Q: What does r2SCAN+rVV10 give for Cs3CuAu2Sb2 (C2/m)?
A: The magnetization M is 0.00 μB/atom.

Task: estimate the r2SCAN result for Cs3OI (Pm-3m).
Answer: magnetization M 0.00 μB/atom

Q: What does PBE give for RuBe3 (P63/mmc)?
A: The magnetization M is 0.00 μB/atom.

Q: What does r2SCAN+U give for RbTlCrF4 (I-4m2)?
A: The magnetization M is 0.00 μB/atom.

Task: estimate the r2SCAN+rVV10 result for CuBa (P63/mmc).
Answer: magnetization M 0.00 μB/atom

Q: What does r2SCAN give for SnNa2SiO5 (P4/nmm)?
A: The magnetization M is 0.00 μB/atom.

Task: estimate the PBEsol result for Be2Ni4KAs2 (P4/mmm).
Answer: magnetization M 0.00 μB/atom

Task: estimate the HSE06 result for MoTl2SiF6 (Fm-3m).
Answer: magnetization M 0.00 μB/atom